First-principles data

Q: What does HSE06-D3(BJ)//r2SCAN+rVV10 with a ωB97M-V cluster correction give for the reaction O-ZnCl* + H2O → O-Zn(OH)* + HCl (co-reactant's ligand exchange; following O-H* + ZnCl2 → O-ZnCl* + HCl; the grafted Zn is bonded to one O and one OH of the surface) on α-cristobalite SiO2(101) with 4.9 single silanols per nm² (1.63 nm² cell) (remark: not checked against measurements)?
A: The adsorption energy before reaction (negative if bound) is -1.01 eV, the reaction energy (from the separated reactants to the separated products) is 0.92 eV, the reaction energy (from the separated reactants to the adsorbed products, before desorption) is 0.54 eV and the desorption energy of the gaseous product is 0.38 eV.

Q: What does hybrid DFT (HSE06) give for the C–C complex (C(N)–C(N)) in β-silicon nitride (in its lowest form at each charge) (remark: the pair may not be bound; not checked against measurements)?
A: The lowest principal value of the elastic dipole (positive if it expands the crystal) (charge -2, Fermi level at the valence band top) is 1.7 eV, the middle principal value of the elastic dipole (positive if it expands the crystal) (charge -2, Fermi level at the valence band top) is 17.4 eV and the highest principal value of the elastic dipole (positive if it expands the crystal) (charge -2, Fermi level at the valence band top) is 18.2 eV.

Task: estimate the DFT (r2SCAN) result for an In atom (bonded to 5 O; 3.49 Å from the defect) at interstitial H (charge -1; as H on metal; nearest metals Ga at 1.7 Å, In at 2.1 Å, Ga at 2.5 Å, Ga at 3.1 Å and Ga at 3.4 Å) in amorphous In-Ga-O with In:Ga = 1:2 (remark: not checked against measurements; a learned potential made the glass; usually not the lowest form at this charge; without the cell's charged background, about 0.2 eV higher per unit of positive charge; with the core hole its sign may differ).
Answer: initial-state In 1s binding-energy shift (relative to its element's mean in the defect-free film) 0.04 eV and initial-state In 1s binding-energy shift (relative to the same atom without the defect) -0.02 eV

Task: estimate the binary-encounter-Bethe (BEB) theory on G0W0 levels//ωB97X-D3(BJ) result for gaseous AlCpH2 (name: (cyclopentadienyl)dihydridoaluminium) (remark: not checked against measurements).
Answer: total electron-impact ionization cross section at 10 eV 0.311 Å², total electron-impact ionization cross section at 12 eV 1.17 Å², total electron-impact ionization cross section at 15 eV 3.08 Å², total electron-impact ionization cross section at 20 eV 6.67 Å², total electron-impact ionization cross section at 30 eV 11.6 Å² and total electron-impact ionization cross section at 50 eV 15.2 Å²

Q: What does DFT (r2SCAN) give for the Sc–N complex (Sc(Al)–N(i)) in wurtzite aluminum nitride in P63mc, hexagonal (in its lowest form at each charge) (remark: not checked against measurements)?
A: The relaxation volume (charge -1, Fermi level at the valence band top) is 16.8 Å³, the relaxation volume (charge -1, Fermi level at the conduction band bottom) is 10.1 Å³, the slope of the formation energy with tensile biaxial strain in the (001) plane (charge -1, Fermi level at the valence band top) is -583 meV/%, the slope of the formation energy with tensile strain under uniaxial stress along [100] (charge -1, Fermi level at the valence band top, minimum over orientations) is -209 meV/% and the slope of the formation energy with tensile strain under uniaxial stress along [100] (charge -1, Fermi level at the valence band top, maximum over orientations) is -207 meV/%.

Task: estimate the r2SCAN+rVV10 result for polar orthorhombic (Pca21) HfO2 with N on 3.12% of the anion sites and compensating vacancies on 1.56% of the O sites (clamped to the polar phase's (111) plane at 0% biaxial strain, in its own lowest orientation, Hf32O61N2 cell) (remark: not checked against measurements).
Answer: energy relative to the polar Pca21 film 0.0 meV per formula unit

Q: What does DFT (r2SCAN) give for O at an interstitial site (O(i)) in Pd2Al3 in P-3m1, trigonal (having pushed one Pd off its site)?
A: The relaxation volume (180-site supercell) is 3.2 Å³, the distance from the defect atom to the nearest Al atom is 1.80 Å and the Bader charge of the O defect atom is -1.81 e.

Task: estimate the HSE06 ΔSCF on r2SCAN+rVV10 geometries result for a Ti atom (bonded to 4 N, and to N of the surface) of intact adsorbed Ti(NMe2)4 on bare (10-10) face of GaN (coverage 1.01 per nm²) (remark: not checked against measurements; partly dissociated, with a bond stretched by over 18%; less sure, as electrons probably drifted into a level that the hole pulls down; less sure for a transition metal in a compound).
Answer: core-level Ti 2p3/2 binding-energy shift (relative to Ti bonded to 4 N in gaseous Ti(NMe2)4) 0.99 eV

Q: What does LAK on r2SCAN geometries give for an O atom (bonded to 2 In and 1 Zn; 3.60 Å from the defect) at interstitial H (charge -1; as a hydroxyl; nearest metals In at 2.5 Å, In at 2.5 Å, Zn at 2.5 Å, In at 2.8 Å and In at 3.0 Å) in a-In–Ga–Zn–O with cation ratio In:Ga:Zn = 4:1:1 (remark: such values missed their lab check; a learned potential made the glass; metals trap two of the electrons, and in HSE06 such forms are almost never as stable as charge +1; includes a lasting rearrangement of the glass; the sign means little, as η is near 1)?
A: The quadrupole coupling C_Q of ¹⁷O is -5.11 MHz.

Q: What does DFT (r2SCAN) give for an O atom (bonded to 3 In; 3.94 Å from the defect) at interstitial H (charge +1; as a hydroxyl; nearest metals Zn at 2.5 Å, In at 2.7 Å, Zn at 2.7 Å, In at 2.8 Å and In at 3.5 Å) in a-In–Ga–Zn–O with cation ratio In:Ga:Zn = 2:1:2 (remark: not checked against measurements; a learned potential made the glass; includes a lasting rearrangement of the glass; without the cell's charged background, about 0.2 eV higher per unit of positive charge; with the core hole its sign may differ)?
A: The initial-state O 1s binding-energy shift (relative to its element's mean in the defect-free film) is -0.52 eV and the initial-state O 1s binding-energy shift (relative to the same atom without the defect) is 0.06 eV.

Q: What does DFT (r2SCAN) give for polar o-ZrO2 with 6.25% of the cations replaced by Ba and 3.12% of the O sites left vacant as compensation ((111) film at +2% biaxial strain, one quasi-random Zr30Ba2O62 cell, uniform polarization reversal with oxygen crossing the cation planes, through Pbcm) (remark: the same calculation in r2SCAN+rVV10 missed its lab check; the polar phase is strongly distorted; real films switch at far lower fields)?
A: The intrinsic coercive field from the path's steepest slope (forward) is 14.5 MV/cm and the intrinsic coercive field from the path's steepest slope (backward) is 13.9 MV/cm.

Task: estimate the DFT (PBEsol) result for P on Mo's site at the ⟨100⟩ edge dislocation in Mo in Im-3m (Burgers vector ⟨100⟩, line along ⟨011⟩, glide plane (011), one defect per 8.9 Å of line).
Answer: distance from P to its nearest atom (at the core) 2.43 Å, Löwdin charge of P (at the core) -0.10 e, distance of its best site from the core's centre 1.7 Å and excess Voronoi volume of its best site in the clean core -6.2 %

Task: estimate the ωB97M-V//ωB97X-D3(BJ) result for the gas-phase ligand exchange Cu(iPr-amd) + SiH(CH3)3 → CuH + Si(CH3)3(N(C(CH3)(NCH(CH3)2))(CH(CH3)2)) (iPr-amd: N,N'-diisopropylacetamidinate) (remark: not checked against measurements; the saddle lies below the separated products).
Answer: activation enthalpy at 298 K (from separated reactants, singlet path) 7.6 kJ/mol

Task: estimate the r2SCAN on HSE06 geometries result for the S–Ti complex (S(C)–Ti(Si)) in 4H-silicon carbide in P63mc, hexagonal (4H polytype, charge 0, spin 1, on the quasi-cubic site of C and the quasi-cubic site of Si, about C3v symmetry, nucleus: Si with 4 C at 1.83 to 1.94 Å, 2.71 Å from the atom with the most spin, mean of 3 alike) (remark: the isotropic part lacks core polarization).
Answer: isotropic ²⁹Si hyperfine coupling a -11.2 MHz and axial ²⁹Si hyperfine coupling b (A∥ = a + 2b) -0.54 MHz

Task: estimate the PBEsol on HSE06 geometries result for the Hf–vacancy complex (Hf(Al)–V(Al)) in theta-alumina (charge 0, spin 1, on the Al site with 4 O at a mean 1.77 Å and the Al site with 4 O at a mean 1.77 Å, about Cs symmetry, nucleus: Hf with 6 O at 1.83 to 2.28 Å, part of the defect, 3.36 Å from the atom with the most spin) (remark: the ground state is unsure; the isotropic part lacks core polarization).
Answer: isotropic ¹⁷⁷Hf hyperfine coupling a -1.08 MHz and axial ¹⁷⁷Hf hyperfine coupling b (A∥ = a + 2b) 0.10 MHz

Task: estimate the optB88-vdW//rev-vdW-DF2 result for CH3CH(CH3)N adsorbed on Al/Cu-terminated η2-CuAl(001) (axes b < c < a) (remark: the same calculation in rev-vdW-DF2 missed its lab check).
Answer: formation energy (against CH4(g), NH3(g) and H2(g)) 1.42 eV

Task: estimate the rev-vdW-DF2 result for HCOOH* → COOH* + H* on Ru(0001) already carrying 4.9 × 10¹⁴ C2H5/cm² (1.02 nm² cell) (remark: this method missed its lab check on clean surfaces' barriers; the layer has a lower arrangement that the search missed; the search may have missed a lower arrangement of the layer; the barrier may be far too high, as the top wasn't joined to the reactant; any barrier to entering the layer is left out; no saddle, as the path falls straight to the products).
Answer: energy of the proposed path's top relative to the gas-phase reactant -0.42 eV

Task: estimate the all-electron r2SCAN ΔSCF on r2SCAN+rVV10 geometries result for a Ga atom (bonded to Cl) of gaseous gallium monochloride (GaCl) (isolated molecule) (remark: its lab check passed, but lacked some of these elements).
Answer: core-level Ga 2p3/2 binding-energy shift (relative to Ga bonded to 3 C in gaseous GaMe3) 2.15 eV

Task: estimate the r2SCAN molecular dynamics result for the recoil ejection of HfCl from the surface of amorphous HfO2 (6.7 OH per nm²) after substitution of Cl for OH at 1.7 per nm² (kick along the outward normal to the group HfCl as a whole with ligands that it shared with its neighbours, which has 6 Hf-O and 1 Cl-Hf bonds to the surface and whose Hf lies 3.57 Å below the highest atom, 1.19 nm² cell at 0 K, one trajectory after a recoil of 13.71 eV, the departing fragment being the kicked atoms with any ligands that hung on them, less any that have broken away) (remark: may be off, as the trajectory didn't conserve energy well; a learned potential made the glass).
Answer: rise of the departing fragment (at 14.8 fs) 0.50 Å, rise of the departing fragment (at 32.8 fs) 1.03 Å, rise of the departing fragment (at 53.8 fs) 1.51 Å, rise of the departing fragment (at 80.8 fs) 2.01 Å, rise of the departing fragment (at 112.3 fs) 2.52 Å and rise of the departing fragment (at 148.3 fs) 3.02 Å

Task: estimate the rev-vdW-DF2 result for the reaction Ni(iPr-amd)2* → Ni(iPr-amd)* + iPr-amd* on Ni/Si-terminated NiSi(111) precovered with 0.6 iPr-amd per nm² (1.54 nm² cell, iPr-amd: N,N'-diisopropylacetamidinate) (remark: this method missed its lab check on clean surfaces' barriers; the surface itself rearranges; the layer rearranges into a higher form than its reference, and a lower one may exist; the clean surface was searched harder than the layer; DFT didn't follow the whole path; it binds differently on the clean surface; the clean surface's value is doubtful).
Answer: energy of the transition state less that on the clean surface, both relative to the gas 1.50 eV

Q: What does r2SCAN+rVV10 give for the band of the bend of SiH bonded to three Si (4 modes per cell) at the reacting site after the step O-H* + MoO2Cl2 → O-MoO2Cl* + HCl on dimerized Si(100)-(2×1) slab with one Si–OH and one Si–H bond per dimer (all Si–OH on the same side of the row) (1.2 nm² cell) (remark: not checked against measurements; the product may have lower forms)?
A: The infrared intensity (per cell, field normal to the surface) is 0.3 km/mol.

Task: estimate the HSE06 ΔSCF result for a Si atom (bonded to 3 O at 1.62 to 1.65 Å and 1 Si at 2.43 Å; 1.4 Å from the defect's centre; 4.4 Å into the amorphous SiO2 from the interface) at an O vacancy (charge 0; 3.4 Å into the amorphous SiO2 from the interface) in a stack of SiO2 film on the Si(110) substrate (remark: atoms' shifts narrowly missed their lab check; one small model of the interface; the frozen core made Si's shifts 12% too large in test molecules).
Answer: core-level Si 2p binding-energy shift (relative to the same atom without the defect) -0.64 eV

Task: estimate the hybrid DFT (HSE06) result for B on Mg's site next to a vacancy of O in MgO in Fm-3m (charge 0, spin 1/2, about Cs symmetry, nucleus: Mg with 5 O at 2.05 to 2.13 Å and 1 B at 2.48 Å, 2.48 Å from the atom with the most spin, mean of 2 alike).
Answer: quadrupole coupling eQVzz/h of ²⁵Mg -0.97 MHz, field-gradient asymmetry η 0.76, net spin on the atom (in its Voronoi cell) 0.051 electrons, net s spin on the atom (in its PAW sphere) 0.004 electrons, net p spin on the atom (in its PAW sphere) 0.005 electrons and net d spin on the atom (in its PAW sphere) 0.001 electrons

Q: What does DFT (r2SCAN) give for (V_O + F) near the interface of amorphous SiO2 with overlying monoclinic HfO2(001) (0.7 Å into the monoclinic HfO2 from interface 1) (remark: one site in one model; its rebonding leaves an atom further out short of a bond; the same calculation in HSE06 missed its lab check)?
A: The transition level above valence band of monoclinic HfO2 (+1/-1) is 3.99 eV.

Q: What does DFT (r2SCAN) give for a near-interface carbon interstitial in Al2O3/4H-SiC(0001) (1.7 Å into the amorphous Al2O3 from interface 2, the C face, (000-1), of 4H-SiC against Al2O3, bonded to 1 Al + 2 O at charge 0, bonded to 2 Al + 1 O at charge -4) (remark: one site in one model; a metastable level in HSE06; the glass itself may hold the carrier; includes a wider rearrangement of the stack; involves a charge that breaks a bond of the interface's own; the defect moves or rebonds away from this site; not converged with the cell's size; the same calculation in HSE06 missed its lab check)?
A: The transition level above valence band of 4H-SiC (-2/-3) is 2.37 eV and the transition level above valence band of 4H-SiC (-3/-4) is 2.21 eV.

Q: What does RPBE give for an adsorbed Ti monomer at a type-B step (triangular microfacet) on Rh(111) (remark: the same calculation in r2SCAN+rVV10 missed its lab check on metal adatoms)?
A: The adsorption energy at the step's foot, from the free atom (negative if bound) is -6.395 eV.

Q: What does r2SCAN+rVV10 give for the reaction As-Se + H2 → As-H + H-Se of one molecule with one As-Se bond in vitreous As2Se3 (at one 2.45 Å bond picked as typical, with the attacked As bonded to 3 Se, and the leaving Se to 2 As at an angle of 85° to the bond) (remark: a learned potential made the glass)?
A: The zero-point correction to the energy of the molecule beside the bond before it reacts (relative to the free gas and the empty glass) is 0.12 eV, the zero-point correction to the transition-state energy (relative to the free gas and the empty glass) is 0.07 eV and the zero-point correction to the reaction energy (from the free gas and the empty glass) is 0.14 eV.

Q: What does r2SCAN+rVV10 give for PH3 adsorbed on bare IrO2(110) (coverage 0.83 per nm², reacted: split into PH2 (on Ir and O) and H (on Ir), 1 P-H bond opened) (remark: this method missed its lab check; the thin slab distorts; other products may be lower)?
A: The reactive adsorption energy from the gas (negative if exothermic) is -2.83 eV.

Task: estimate the DFT (r2SCAN) result for O diffusing along a symmetric Σ5 (310)[001] tilt boundary in BCC tantalum (remark: this method missed its lab check).
Answer: activation energy including any defect formation (along [001]) 1.26 eV, activation energy including any defect formation (along [1-30]) 1.26 eV, activation energy in the easiest direction minus the bulk's 0.19 eV and activation energy in the easiest direction minus the bulk's, plus the segregation energy -0.25 eV

Q: What does DFT (PBEsol) give for H diffusion in bulk bcc Nb (remark: the same calculation in r2SCAN missed its lab check)?
A: The migration barrier of the interstitial H is 0.15 eV.

Task: estimate the HSE06 on r2SCAN geometries result for an H atom (of a hydroxyl; nearest O at 1.001 and 1.61 Å; its O has Zn at 1.99 Å (which has 4 O), Zn at 2.02 Å (4 O), Zn at 2.02 Å (3 O)) at interstitial H (charge -1; as a hydroxyl; nearest metals Zn at 2.1 Å, Zn at 2.3 Å, Zn at 2.4 Å, In at 2.5 Å and In at 2.7 Å) in a-In–Ga–Zn–O with cation ratio In:Ga:Zn = 2:1:3 (remark: such values missed their lab check, which had only other elements; a learned potential made the glass; the structure isn't a minimum in HSE06; metals trap two of the electrons, and in HSE06 such forms are almost never as stable as charge +1; includes a lasting rearrangement of the glass).
Answer: quadrupole coupling C_Q of ²H 0.187 MHz and field-gradient asymmetry η 0.04

Q: What does RPBE on r2SCAN geometries give for vacancy-assisted Nb migration in RhAl (rhodium aluminide) in Pm-3m, cubic (on Rh's site, paired with a vacancy of Rh) (remark: not checked against measurements)?
A: The solute-vacancy binding energy (positive if they attract) is 0.08 eV.